Simulation summary

LaYBi$_2$ (space group R$\bar{3}$m, no. 166)
functional: PBEsol
compression modulus: 56 GPa

HfPtS$_4$ (space group P$\bar{3}$m1, no. 164), neutral platinum vacancy, 24-atom cell, chemical potentials of the pure elements
functional: r2SCAN
remark: doubtful: it includes the strain energy of another functional's geometry
formation energy E$_f$: 4.06 eV

Zr$_6$PtSb$_2$ (space group P31m, no. 157), indium replacing antimony, 1 of 12 replaced
functional: r2SCAN
substitutional energy: 1.46 eV

Rb$_2$AgCl$_7$ (space group C2/m, no. 12), neutral chlorine vacancy (next to 2 Cl), simulation box of 40 atoms
functional: DD-RSH-CAM
remark: doubtful
calculated width of the largest electronic gap close to E$_F$: 1.239 eV
calculated highest occupied to lowest unoccupied eigenvalue gap: 1.239 eV

OsRuP$_4$(110) (space group P2/m, no. 10), 10.1 Å slab
functional: PBEsol
E$_{vac}$ − E$_F$: 5.05 eV

TiWCo$_3$Al$_3$ (space group P$\bar{4}$m2, no. 115), chromium replacing tungsten, 1 of 4 replaced
functional: r2SCAN
substitutional energy: -0.28 eV

HfTiCu (space group P4/nmm), (110) surface, 4.3 Å film
functional: PBEsol
electronic DOS in a window of about ±0.2 eV centered on the Fermi energy: 1.663 states/eV per atom

D019 Ti3Sn (space group P63/mmc), Ga substituting for Sn, 1 in 6
functional: vdW-DF2
electronic DOS in a window of about ±0.4 eV centered on the Fermi energy: 1.357 states/eV per atom

Au2GeSb (space group R-3m), (11-20) surface, 7.9 Å film
functional: HISS
remark: doubtful: it includes the strain energy of another functional's geometry
surface energy: 0.54 J/m^2

Zr$_4$TiC$_5$ (space group C2/m, no. 12), hafnium replacing zirconium (site 1 of 2), 1 of 12 replaced
functional: r2SCAN
electronic DOS in a window of about ±0.4 eV centered on the Fermi energy: 0.143 states/eV per atom

Ti4Ru2NiAl9 (space group P4mm), neutral Ru vacancy (site 1 of 2), 32-atom cell, from the pure elements
functional: optB88-vdW
remark: doubtful: it includes the strain energy of another functional's geometry
formation energy E$_f$: 1.51 eV

CsK$_2$OCl (space group P4/mbm, no. 127)
functional: r²SCAN-L
E$_{form}$: -1.49 eV per atom